Simulation summary

With PET-OMat-S (machine-learned potential), we obtain for orthorhombic Sc2Ni2Si (Immm) a lowest Γ-point phonon frequency excluding acoustic modes (imaginary reported as negative) of 132.4 cm^-1.
With HSE06 hybrid DFT, we obtain for wolframite-type GaTaO4 (P2/c) a cell volume per atom of 10.6 A^3/atom.
Calculations on monoclinic CdHgZnSe3 (Cm) with r2SCAN meta-GGA yield a lowest Γ-point phonon frequency excluding acoustic modes (imaginary reported as negative) of 27.88 cm^-1, an isotropic average of the lattice thermal conductivity tensor at 300 K of 1.635 W m⁻¹ K⁻¹ and a mean phonon thermal conductivity κ_ph at 300 K, excluding phonon-isotope scattering of 1.644 W m⁻¹ K⁻¹.
Calculations on orthorhombic KCaI3 (Cmcm) with HSE06 hybrid DFT yield a calculated bandgap of 4.71 eV.
Calculations on cubic CaF2 (Fm-3m) ([110], [001] shear strain component = +1.12%) with r2SCAN meta-GGA yield a strain energy E_s of 0.186 meV atom⁻¹ and a shear stress of 0.394 GPa.
Calculations on InAl3As4 (Pmm2) with HISS yield a calculated smallest valence-to-conduction band gap at the same k-point of 2.261 eV.
With DFT-LDA, we obtain for tetragonal ZrTi2CuO (I4/mcm) (constrained to the ZrTi2PdO lattice) a density of electronic states g(E) within roughly 0.2 eV on either side of the Fermi level of 0.928 states/eV per atom.
Calculations on monoclinic Na2TeSOF4 (Cm) with OFR2 yield a cell volume per atom of 16.6 A^3/atom.
Calculations on tetragonal MgCuAgSiSe4 (I-4) with HSE06 hybrid DFT yield a cell volume per atom of 23.7 A^3/atom.
With r2SCAN meta-GGA, we obtain for Ca2Cu2PAs (P-6m2) a lowest Γ-point phonon frequency excluding acoustic modes (imaginary reported as negative) of 91.55 cm^-1.
Calculations on tetragonal Ga4BAs5 (I-4) with DFT (PBEsol) (remark: without LO-TO splitting) yield a highest phonon wavenumber at q = 0 (without LO–TO splitting) of 567 cm^-1.
Calculations on YVOSe2 (C2/m) (at 5 GPa) with DFT (PBEsol) yield a lowest Γ-point phonon frequency excluding acoustic modes (imaginary reported as negative) of 85.07 cm^-1.
Calculations on monoclinic In2TaNbO8 (P2) with DFT (PBEsol) yield a hole effective mass m_h* harmonically averaged over directions of 1.974 m0, a G_Hill of 67.69 GPa, an aggregate Young's modulus Y (VRH) of 180.1 GPa, a frequency of the highest optical mode at Γ in the computed cell of 796.1 cm^-1, a mixing energy relative to InTaO4 and InNbO4 in the P2/c structure of -0.053 meV atom⁻¹ and a ν (Hill average) of 0.331.
Calculations on orthorhombic YZnPtGe2 (F222) with r2SCAN meta-GGA yield a cell volume per atom of 18.0 A^3/atom.
Calculations on monoclinic Pb2ZnSnSe4 (P2/m) with MACE-MPA-0 (machine-learned potential) yield a G_Hill of 14.13 GPa, an aggregate Young's modulus Y (VRH) of 38.78 GPa, a ν (Hill average) of 0.372, a longitudinal sound velocity v_l (polycrystalline) of 3.119 km s⁻¹, a S-wave velocity of the polycrystalline material of 1.406 km s⁻¹ and a Debye temperature derived from elastic moduli of 158.2 K.
Calculations on Ga4BP4Sb (R3m) (at 12 GPa) with OFR2 yield a density of electronic states g(E) within roughly 0.2 eV on either side of the Fermi level of 0.112 states/eV per atom.